We ran ωB97M-V//ωB97X-D3(BJ) on the gas-phase DI channel e⁻ + AsF2Br → 2e⁻ + AsFBr⁺ + F (remark: not checked against measurements) and found that its thermochemical threshold at 0 K is 13.34 eV. We ran ωB97M-V//ωB97X-D3(BJ) on the Ir⁺ + H⁻ ion-pair channel in gas-phase electron–IrH collisions (remark: not checked against measurements; includes a large, rough spin-orbit shift; a ground state's spin is unsure) and found that its thermochemical threshold at 0 K is 11.13 eV. When the gas-phase dissociative ionization e⁻ + SiHMeCl → SiMeCl⁺ + H + 2 e⁻ is calculated with B2GP-PLYP-D3(BJ)//ωB97X-D3(BJ) (remark: not checked against measurements), the thermochemical threshold at 0 K is 10.89 eV. When the gas-phase dissociative electron attachment e⁻ + Zn(NMe2)2 → Zn(NMe2)⁻ + NMe2 is calculated with ωB97M-V//ωB97X-D3(BJ) (remark: not checked against measurements), the thermochemical threshold at 0 K is 1.55 eV. When the gas-phase dissociative ionization e⁻ + CF3CH2CHF2 → CF3CH2CHF⁺ + F + 2 e⁻ (parent molecule: 1,1,1,3,3-pentafluoropropane) is calculated with PBE0-D3(BJ)//ωB97X-D3(BJ), the thermochemical threshold at 0 K is 13.46 eV. When the Cl⁻ + CHFBr⁺ ion-pair channel of gas-phase CHFClBr under electron impact is calculated with PBE0-D3(BJ)//ωB97X-D3(BJ) (remark: not checked against measurements), the thermochemical threshold at 0 K is 8.24 eV. When the gas-phase dissociative electron attachment e⁻ + CH2NMe2 → MeN=CH2 + CH3⁻ (parent molecule: dimethylaminomethyl radical) is calculated with ωB97M-V//ωB97X-D3(BJ) (remark: not checked against measurements), the thermochemical threshold at 0 K is 0.82 eV. We ran B2GP-PLYP-D3(BJ)//ωB97X-D3(BJ) on the gas-phase dissociative electron attachment e⁻ + SnHMe → SnH⁻ + CH3 (remark: not checked against measurements) and found that its thermochemical threshold at 0 K is 1.18 eV. When the gas-phase DI channel e⁻ + SbFBr → 2e⁻ + SbF⁺ + Br is calculated with ωB97M-V//ωB97X-D3(BJ) (remark: not checked against measurements), the thermochemical threshold at 0 K is 11.29 eV. We ran r2SCAN-D4//ωB97X-D3(BJ) on the gas-phase DI channel e⁻ + SeHCl → 2e⁻ + SeH⁺ + Cl (remark: not checked against measurements) and found that its thermochemical threshold at 0 K is 12.35 eV. When the gas-phase dissociative electron attachment e⁻ + HfMeCl → HfCl⁻ + CH3 is calculated with PBE0-D3(BJ)//ωB97X-D3(BJ) (remark: not checked against measurements), the thermochemical threshold at 0 K is 2.61 eV. We ran r2SCAN-D4//ωB97X-D3(BJ) on the gas-phase dissociative ionization e⁻ + GaCl(NEtMe) → Ga(NEtMe)⁺ + Cl + 2 e⁻ (remark: not checked against measurements) and found that its thermochemical threshold at 0 K is 9.91 eV.